Calculated properties

rev-vdW-DF2//r2SCAN+rVV10 predicts that the reaction OH* + H* → H2O(g) (recombinative desorption) at an adatom and the nearest rest atom (N-H and In-OH) on otherwise H-covered InN(0001)-(2×2) N-adatom surface (1.30 nm² slab cell) (remark: not checked against measurements; a structure isn't fully relaxed) has a reaction energy (to the separated products) of 2.83 eV and a desorption energy of the gaseous product of 0.67 eV. RPBE//rev-vdW-DF2 gives the dissociation of adsorbed H2 into 2 adsorbed H on Al-terminated Al3Ta(110) precovered with Ta at 15.8 atoms/nm² (simulation cell of 1.4 nm² in the surface plane) (remark: not checked against measurements; an adsorbed state may be short-lived; it may split as it lands) a reaction energy (each species adsorbed separately) of -1.88 eV. PBE0-D3(BJ) on r2SCAN+rVV10 geometries gives the reaction Si-H + H2S → Si-SH + H2 of one molecule with one Si-H bond in hydrogenated amorphous silicon carbide (SiC:H) with 42% H (modelled as Si40C44H60) (at one 1.49 Å bond picked for a low transition state, with the attacked Si bonded to 1 H and 3 C, and the leaving H to 1 Si) (remark: the same calculation in r2SCAN+rVV10 missed its lab check on reaction energies; the glass is a bond-switching model) a reaction energy (from the free gas and the empty glass, with the by-product removed to the gas, negative if favourable) of -0.46 eV. rev-vdW-DF2 gives the reaction SiBr2I* → SiBrI* + Br* on Mo/Si-terminated tetragonal MoSi2(110) (remark: not checked against measurements) a reaction energy (each species adsorbed separately) of -0.29 eV. optB88-vdW//rev-vdW-DF2 gives the reaction Al(CH3CH(CH2)CH3)2(hfac)* → Al(CH3CH(CH2)CH3)2* + hfac* on Al/Cu-terminated η2-CuAl(001) (axes b < c < a) (hfac: hexafluoroacetylacetonate) (remark: this method puts whole depositions too far uphill) a reaction energy (each species adsorbed separately) of 0.79 eV. rev-vdW-DF2//r2SCAN+rVV10 gives the ligand transfer Cl* + Hhfac → hfac* + HCl, which hands hfac to a top Hf atom (originally bonded to 4 O and 3 Cl) on m-HfO2(-111) chlorinated to 9.2 Cl per nm² (lateral cell area of 1.31 nm²) (remark: not checked against measurements; a far lower form of the product probably exists; includes the strain of a crowded layer) a reaction energy (from the separated reactants to the separated products) of 0.40 eV, a reaction energy (from the separated reactants to the adsorbed products, before desorption) of 0.21 eV and a desorption energy of the gaseous product of 0.19 eV. r2SCAN+rVV10//rev-vdW-DF2 gives the surface reaction AlH2F_ads → AlH2_ads + F_ads on RuAl(110), Al/Ru termination (remark: this method puts whole depositions too far uphill; the slab's lower magnetic state isn't used) a reaction energy (each species adsorbed separately) of 1.71 eV. r2SCAN+rVV10//rev-vdW-DF2 gives the elementary step Ni(CH2CHCH2)2(ads) → Ni(CH2CHCH2)(CH2CCH2)(ads) + H(ads) on SiCl-precovered (8.6 nm⁻²) δ-Ni2Si(100) with Ni termination, indexed in the b < a < c setting (simulation cell of 1.05 nm² in the surface plane) (remark: this method puts whole depositions too far uphill; the surface itself rearranges; the layer rearranges into a lower form than its reference; an adsorbed state may be short-lived; the layer has a lower arrangement that the search missed) a reaction energy (each species adsorbed separately) of 1.44 eV. RPBE//rev-vdW-DF2 predicts that the reaction Zr(CH3O)(MeCp)2(CH3)* → Zr(CH3O)(MeCp)2* + CH3* on Al-terminated D023-ZrAl3(110) (remark: this method puts whole depositions too far uphill) has a reaction energy (each species adsorbed separately) of -0.73 eV. rev-vdW-DF2 gives the reaction MoH2Cp2* + H* → MoHCp2* + H2* on Mo(110) (remark: this method puts whole depositions too far uphill; an adsorbate's ring lies on the surface, and has nearly left its metal) a reaction energy (each species adsorbed separately) of 0.81 eV. optB88-vdW//rev-vdW-DF2 gives the reaction CH3C(O)2CHC(CH3)O* + O* → CH3C(O)2CHC(CH2)O* + OH* on the Ir(100) surface (remark: not checked against measurements) a reaction energy (each species adsorbed separately) of -0.67 eV. r2SCAN+rVV10 predicts that the reaction PCl2* → PCl* + Cl* (decomposition of an adsorbed fragment; the group's Cl moves to a surface Ge atom that is two bonds from its site, and its P atom bonds to a surface Ge atom that is bonded to its site) at neighbouring atoms of two dimers in one row (Ge-PCl2 and Ge-Cl) on Ge(001)-(2×1), bare except at the reaction site (2.56 nm² slab cell) (remark: not checked against measurements) has a reaction energy of -0.58 eV. RPBE//rev-vdW-DF2 predicts that the reaction cyclo[C(CH3)N(CH3)SiH2N(CH3)]* → SiH2N(C(CH3)(NCH3))(CH3)* on Ni/Si-terminated NiSi(010) (axes b < a < c) (remark: not checked against measurements) has a reaction energy (each species adsorbed separately) of -0.06 eV. HSE06-D3(BJ)//r2SCAN+rVV10 with a CCSD(T) cluster correction gives the reaction CH3* → CH2* + H* (decomposition of an adsorbed fragment; the group's H moves to a surface C atom that is bonded to its site) at two bonded surface atoms (C-CH3 and bare C) on otherwise H-terminated (110) face of diamond (periodic cell with a 1.07 nm² cross section) (remark: not checked against measurements) a reaction energy of -0.10 eV. RPBE//rev-vdW-DF2 predicts that H transfer from CH3OH* to Me-amd* to form HMe-amd* and CH3O* on Co(0001) (HMe-amd: N,N'-dimethylacetamidine, Me-amd: N,N'-dimethylacetamidinate) (remark: not checked against measurements) has a reaction energy (each species adsorbed separately) of 0.02 eV. HSE06-D3(BJ)//r2SCAN+rVV10 gives the reaction O-H* + AlMe3 → O-AlMe2* + CH4 (first ligand exchange) on hydroxylated hexagonal La2O3(0001), with 10.0 OH per nm² (1.20 nm² cell) (remark: not checked against measurements; other bonds change too) a reaction energy (from the separated reactants to the separated products) of -3.34 eV, a reaction energy (from the separated reactants to the adsorbed products, before desorption) of -3.60 eV and a desorption energy of the gaseous product of 0.25 eV. optB88-vdW//rev-vdW-DF2 gives the reaction CH3OH* → CH3* + OH* on Ru(10-15) precovered with 1.8 PhEt per nm² (1.69 nm² cell, PhEt: ethylbenzene) (remark: not checked against measurements) a reaction energy (each species adsorbed separately) of -1.24 eV. r2SCAN+rVV10 predicts that the reaction SH* → S* + H* (decomposition of an adsorbed fragment; the group's H moves to a surface As atom that is bonded to its site) at two bonded surface atoms (Ga-SH and As-H) on otherwise uncovered (110) surface of GaAs (1.35 nm² slab cell) (remark: not checked against measurements) has a reaction energy of 1.25 eV and a reaction energy (to the product, at the best site found) of 0.78 eV. optB88-vdW//rev-vdW-DF2 predicts that SiI2CH3* → SiICH3* + I* on Si-terminated ZrSi2(021) (c < a < b) (remark: not checked against measurements) has a reaction energy (each species adsorbed separately) of -0.74 eV. rev-vdW-DF2 gives the elementary step CH3N(CH3)CHCH* + * → N(CH3)2* + C2H2* on Al-terminated NiAl(100) (remark: not checked against measurements) a reaction energy (each species adsorbed separately) of -0.45 eV. rev-vdW-DF2 predicts that the formation of AlH2* and N(CH3)3* from AlH2(N(CH3)3)* on the (111)-oriented Pt surface (remark: this method puts whole depositions too far uphill; a pose with a barely broken bond is lower; a bond is so stretched that an adsorbate may be little more than its pieces) has a reaction energy (each species adsorbed separately) of -3.10 eV. r2SCAN+rVV10 gives the reaction Ge-O + HCl → Ge-Cl + H-O of one molecule with one Ge-O bond in amorphous GeO2 (mean over 3 typical bonds) (remark: this method missed its lab check on reaction energies; a learned potential made the glass; at some sites the attacked bond doesn't fully break) a reaction energy (from the free gas and the empty glass, negative if favourable) of 0.39 eV. r2SCAN+rVV10 predicts that the reaction O-H* + O-SiH2I* → (O)2SiH2* + HI (later ligand exchange; following O-H* + SiH2I2 → O-SiH2I* + HI; the grafted Si is bonded to one O of the surface) on non-crystalline InGaZnO4 with 6.9 surface OH per nm² (1.16 nm² slab cell) (remark: not checked against measurements; one patch of a glass that a learned potential made) has a reaction energy (to the separated products) of 0.35 eV, a reaction energy (to the adsorbed products, before desorption) of -0.06 eV and a desorption energy of the gaseous product of 0.41 eV. r2SCAN on r2SCAN+rVV10 geometries gives the reaction Si-O + HCl → Si-Cl + H-O of one molecule with one Si-O bond in densified non-crystalline SiO2 (avg. over 3 typical bond sites) (remark: the same calculation in r2SCAN+rVV10 missed its lab check on reaction energies; the glass is a bond-switching model; at some sites the attacked bond doesn't fully break) a reaction energy (from the free gas and the empty glass, negative if favourable) of 2.20 eV. r2SCAN+rVV10//rev-vdW-DF2 predicts that the reaction Si3H8* + Br* → SiH3SiH2SiH2* + HBr* on Sc/Si-terminated ScSi(010) (axes c < a < b) (remark: not checked against measurements; an adsorbate has partly split) has a reaction energy (each species adsorbed separately) of 2.53 eV. PBE0-D3(BJ) on r2SCAN+rVV10 geometries predicts that the reaction Hf-N + H2 → Hf-H + H-N of one molecule with one Hf-N bond in vitreous Hf2Si2O5N2 (single typical site: bond length 2.41 Å, Hf under attack with 5 O and 3 N neighbors, departing N with 2 Si and 2 Hf neighbors and angles to the bond of 90°, 97° and 129°) (remark: the same calculation in r2SCAN+rVV10 missed its lab check on reaction energies; a learned potential made the glass; other bonds change too; the search is unsure in glasses with a metal; the attacked bond doesn't fully break; the search may have missed a lower form; the product is barely a minimum) has a reaction energy (from the free gas and the empty glass, negative if favourable) of 2.25 eV. RPBE//r2SCAN+rVV10 predicts that the reaction MoCl4* → MoCl3* + Cl* (further dissociation; following MoCl5 → MoCl4* + Cl*; the grafted Mo is bonded to three Rh of the surface) on uncovered Rh(111) surface (0.99 nm² slab cell) (remark: not checked against measurements; its electronic state is in doubt; r2SCAN+rVV10's magnetism here may be an artefact) has a reaction energy of 0.21 eV and a reaction energy (to the product, at the best site found) of -0.34 eV. rev-vdW-DF2 gives CH4* dissociation to CH3* and H* on the Al/Co-terminated CoAl(110) surface at a preadsorbed AlCl coverage of 4.4 nm⁻² (simulation cell of 0.91 nm² in the surface plane) (remark: not checked against measurements; the program warned about an electronic state) a reaction energy (each species adsorbed separately) of -0.29 eV. HSE06-D3(BJ)//r2SCAN+rVV10 predicts that the ligand transfer Cl* + Zn(C2H5)2 → C2H5* + ZnCl(C2H5), which hands C2H5 to a top Mg atom (originally bonded to 5 Cl) on (10-14) surface of MgCl2 (lateral cell area of 1.56 nm²) (remark: not checked against measurements; the product has a lower form) has a reaction energy (from the separated reactants to the separated products) of 1.39 eV and a desorption energy of the gaseous product of 0.97 eV. r2SCAN+rVV10//rev-vdW-DF2 predicts that the surface reaction SiH2(CH3)2_ads → SiH(CH3)2_ads + H_ads on single-crystal W(110) (remark: not checked against measurements) has a reaction energy (each species adsorbed separately) of -0.28 eV. rev-vdW-DF2 gives the reaction Hf(MeCp)2(NH)* + H* → Hf(MeCp)(NH)* + MeCpH* on Hf/N-terminated HfN(100) (MeCpH: 1-methylcyclopentadiene) (remark: this method puts whole depositions too far uphill; an adsorbate's ring lies on the surface, and has nearly left its metal) a reaction energy (each species adsorbed separately) of 0.51 eV. ωB97M-V//r2SCAN+rVV10 predicts that the etch step ClF3(g) → Cl (on 1 P) + F (on 1 Ga and 1 P) + 2 F (each on 1 Ga), with the surface's Ga-P parted (ClF3 breaking its Cl-F bond) on bare GaP(110) surface (lateral cell area of 1.25 nm²) (remark: not checked against measurements) has a reaction energy (from the separated reactants to the product) of -8.64 eV.